Calculated properties

harmonic transition-state theory on optB88-vdW//rev-vdW-DF2 run on the reaction CH3NH2* → CH3NH* + H* on Si-terminated NbSi2(10-12) (remark: the same calculation in rev-vdW-DF2 missed its lab check on barriers; the surface itself rearranges) finished: decadic logarithm of the forward rate coefficient in s⁻¹ at 200 °C = 4.6, decadic logarithm of the forward rate coefficient in s⁻¹ at 300 °C = 6.1, decadic logarithm of the forward rate coefficient in s⁻¹ at 400 °C = 7.2
optB88-vdW//rev-vdW-DF2 run on CoO(Me-amd)/Co(0001), Me-amd: N,N'-dimethylacetamidinate (remark: the same calculation in rev-vdW-DF2 missed its lab check) finished: formation energy w.r.t. Co(s) + CH₄(g) + NH₃(g) + H₂O(g) + H₂(g) = 3.41 eV
BEEF-vdW on rescaled rev-vdW-DF2 geometries run on Ag substituting for one Ru atom in the outermost plane of stepped Ru(101̄5) (remark: the same calculation in rev-vdW-DF2 missed its lab check on pure metals) finished: ΔE_sub (Ag from Ag(s), Ru to Ru(s)) = -0.31 eV, E_seg (vs. equivalent site 3.9 Å deep, negative when this site is preferred) = -2.08 eV
r²SCAN run on amorphous phase of In-Ga-Zn-O with 2:1:1 cation stoichiometry, Ga atom (bonded to 4 O; 3.77 Å from the defect) at an O vacancy holding one H (charge -1; as H on metal; the missing O was bonded to 2 In and 1 Ga; nearest metals In at 1.9 Å, Ga at 2.1 Å, In at 2.3 Å, Zn at 2.7 Å and Zn at 3.2 Å) (remark: not checked against measurements; a learned potential made the glass; it may ionize in a larger cell; metals trap two of the electrons, and in HSE06 such forms are almost never as stable as charge +1; without the cell's charged background, about 0.2 eV higher per unit of positive charge; with the core hole its sign may differ) finished: Ga 1s binding energy shift without final-state effects, relative to the Ga average in the defect-free film = 0.33 eV, defect-induced initial-state shift in the Ga 1s binding energy of the same atom = 0.01 eV